DFT results

At the transition-state theory on ωB97M-V//r2SCAN+rVV10 level, the reaction O-H* + HfCl4 → O-HfCl3* + HCl at a full inhibitor layer of methanethiol (bound by MeSH + OH* → CH3S* + H2O; 3.3 per nm²) on amorphous HfO2 with 6.7×10¹⁴ OH/cm² (surface cell area 1.19 nm², p = 10 Pa) (remark: not checked against measurements; one patch of a glass that a learned potential made; with estimated vibrations) shows an Arrhenius E_a of the reaction from the adsorbed state at 250 °C of 0.56 eV, a base-10 logarithm of the unimolecular rate constant from the adsorbed state in s⁻¹ at 250 °C of 7.7, a log10 of the reverse rate constant in s⁻¹ at 250 °C of 7.2, an Arrhenius activation energy for desorption of the gaseous product at 250 °C of 0.27 eV, a base-10 logarithm of the product desorption rate constant in s⁻¹ at 250 °C of 11.6 and a log10 γ (γ = reaction probability per collision) at 250 °C of 0.0.
At the r2SCAN+rVV10 level, the reaction C2H5S* → C2H5* + S* at a full inhibitor layer of diethyl disulfide (bound by Et2S2 → 2 C2H5S*; 2.5 per nm²) on pristine Ru(0001) (1.57 nm² periodic slab model) shows a d_TS(S–C) of the bond cleaved in the reaction of 2.25 Å, a lower bound on the saddle-point imaginary frequency of 270 cm⁻¹ and a zero-point energy correction to the activation energy of -0.06 eV.
According to r2SCAN+rVV10, the reaction Mo(CO)6 → Mo(CO)5* + CO* at a full inhibitor layer of 1,3-dimethylimidazol-2-ylidene (bound by IMe → C5H7N2* + ½ H2; 3.4 per nm²) on bare TiN(100) surface (1.78 nm² periodic slab model) (remark: an unconfirmed saddle; its electronic state is in doubt) has a partial charge of the reacting Ti atom at the transition state from Bader analysis of 1.89 e, a partial charge of the reacting Mo atom at the transition state from Bader analysis of 1.35 e and a partial charge of the reacting C atom at the transition state from Bader analysis of 0.96 e.
According to transition-state theory on r2SCAN+rVV10, the reaction N-H* + Hf(NEtMe)4 → N-Hf(NEtMe)3* + HNEtMe (Hf(NEtMe)4 = tetrakis(ethylmethylamido)hafnium) on α-cristobalite SiO2(101) with 4.9 NH2 per nm² (1.63 nm² cell, gas at 10 Pa) (remark: this method missed its lab check on sticking probabilities; the slab has a lower form; the surface is metastable, as it has a lower form) has an Arrhenius E_a of the reaction from the adsorbed state at 250 °C of 0.32 eV, a lg(A/s⁻¹) for the forward reaction of the adsorbed reactant, T = 250 °C of 12.2, a base-10 logarithm of the unimolecular rate constant from the adsorbed state in s⁻¹ at 250 °C of 9.1, a log10 of the reverse rate constant in s⁻¹ at 250 °C of 7.4 and a log10 γ (γ = reaction probability per collision) at 250 °C of -4.4.